Calculated properties

formula, symmetry, system, method, remark, lowest stable charge state [e]
monoclinic HfO₂, "P2₁/c, monoclinic", Ba_Hf-Liᵢ pair, hybrid DFT (HSE06), shallow levels aren't counted, -1